Calculated properties

A neutral Al antisite on the Au site (13-fold site) in AlAu<sub>4</sub>Mg<sub>2</sub>Sr [R-3m] (32-atom host supercell) was studied in PBEsol, where its DOS within ~0.4 eV of E<sub>F</sub> equals 0.355 states/eV per atom.
Within HSE06, a substitutional Al impurity at the In site (next to 2 Ir) in BaIn<sub>4</sub>Ir [Pmma] (1 out of 16) is found to have a DOS within ~0.4 eV of E<sub>F</sub> of 0.296 states/eV per atom.
Within SOGGA, C<sub>4</sub>Hf<sub>4</sub>NZr [R3m] is found to have a DOS within ~0.4 eV of E<sub>F</sub> of 0.158 states/eV per atom.
Within WC, Pd2AgAuSb8 [I4/mmm] is found to have a DOS within ~0.4 eV of E<sub>F</sub> of 0.398 states/eV per atom.
Zn substituting for Cu (next to 12 Co, 3 Cu and 1 Nb) in TiNbCo8Cu2 [Cm] (1 in 6) was studied in r²SCAN+rVV10 (remark: doubtful), where its DOS within ~0.4 eV of E<sub>F</sub> equals 0.958 states/eV per atom, its spin polarization near the Fermi level equals -43.78 %, its total spin moment per cell equals 34.93 Bohr magnetons and its max. atomic spin moment m<sub>s</sub> equals 1.930 Bohr magnetons.
A substitutional Cd impurity at the Ni site in B2 nickel monoaluminide [Pm-3m] (1 out of 16) was studied in HISS, where its DOS within ~0.4 eV of E<sub>F</sub> equals 0.270 states/eV per atom.
A substitutional Zn impurity at the Ga site in Co<sub>7</sub>Ga [Fm-3m] (1 out of 4) was studied in r²SCAN+rVV10, where its DOS within ~0.4 eV of E<sub>F</sub> equals 0.799 states/eV per atom, its spin polarization near the Fermi level equals -66.66 %, its total spin moment per cell equals 48.3 Bohr magnetons and its max. atomic spin moment m<sub>s</sub> equals 1.940 Bohr magnetons.
A neutral La antisite on the Te site (next to 4 Ca and 2 La) in CaLa<sub>4</sub>Te<sub>5</sub> [I4/mmm] (50-atom host supercell) was studied in LDA, where its DOS within ~0.4 eV of E<sub>F</sub> equals 0.568 states/eV per atom.
Within r2SCAN, a substitutional Hf impurity at the Ca site in Ca<sub>2</sub>Cu<sub>4</sub>Ge<sub>4</sub>Y [C2/m] (1 out of 6) is found to have a DOS within ~0.4 eV of E<sub>F</sub> of 0.327 states/eV per atom.
A neutral Sb antisite on the Ni site in InNiSb [F-43m] (24-atom host supercell) was studied in HSE06 (remark: doubtful), where its DOS within ~0.4 eV of E<sub>F</sub> equals 0.351 states/eV per atom.
Within TPSS, a substitutional Al impurity at the In site in Au<sub>5</sub>In [R32] (1 out of 4) (remark: doubtful) is found to have a DOS within ~0.4 eV of E<sub>F</sub> of 0.323 states/eV per atom.
Within LDA, a neutral S vacancy in Y8NSe3S3 [R-3m] (30-atom cell) is found to have a DOS within ~0.4 eV of E<sub>F</sub> of 0.458 states/eV per atom.
A substitutional Pt impurity at the Ge site in beta-molybdenum digermanide [I4/mmm] (1 out of 18) was studied in r2SCAN, where its DOS within ~0.4 eV of E<sub>F</sub> equals 0.372 states/eV per atom.
Within r2SCAN, Ta substituting for W in WP2 [C2/m] (1 in 12) is found to have a DOS within ~0.4 eV of E<sub>F</sub> of 0.319 states/eV per atom.
Ag<sub>3</sub>Au<sub>8</sub>In<sub>2</sub> [Cmmm] was studied in r2SCAN, where its DOS within ~0.4 eV of E<sub>F</sub> equals 0.302 states/eV per atom.
Within r2SCAN, a neutral Yb vacancy in Ge<sub>2</sub>Ru<sub>2</sub>Yb [I4/mmm] (25-atom host supercell) (remark: doubtful) is found to have a DOS within ~0.4 eV of E<sub>F</sub> of 2.773 states/eV per atom.
Within HSE06, AuGaN<sub>2</sub>Zr<sub>4</sub> [P-6m2] is found to have a DOS within ~0.4 eV of E<sub>F</sub> of 0.342 states/eV per atom.
A substitutional vanadium impurity at the W site in CrW [Pm-3m] (25% V-doped) was studied in PBEsol, where its DOS within ~0.4 eV of E<sub>F</sub> equals 0.575 states/eV per atom.
A neutral B interstitial in Mg<sub>2</sub>ScZn<sub>9</sub> [C2/m] (36-atom host supercell) was studied in r2SCAN, where its DOS within ~0.4 eV of E<sub>F</sub> equals 0.313 states/eV per atom.
Within r²SCAN+SOC, As<sub>4</sub>AuPt<sub>3</sub>Sr<sub>2</sub> [P-4m2] is found to have a DOS within ~0.4 eV of E<sub>F</sub> of 0.373 states/eV per atom.
A neutral Pt interstitial in CaPt2GeSi [P4/nmm] (30-atom cell) was studied in WC, where its DOS within ~0.4 eV of E<sub>F</sub> equals 0.401 states/eV per atom.
Within LDA, a neutral Sn vacancy (next to 3 C and 1 Si) in Sn2Si7C [R3m] (40-atom cell) is found to have a DOS within ~0.4 eV of E<sub>F</sub> of 0.180 states/eV per atom.
A neutral native Ba interstitial in BaK<sub>2</sub>O<sub>9</sub>Ta<sub>3</sub> [P-3m1] (30-atom host supercell) was studied in PBEsol, where its DOS within ~0.4 eV of E<sub>F</sub> equals 0.187 states/eV per atom.
Within PBEsol, a neutral Al vacancy in AlBaGa [P3m1] (54-atom host supercell) is found to have a DOS within ~0.4 eV of E<sub>F</sub> of 0.709 states/eV per atom.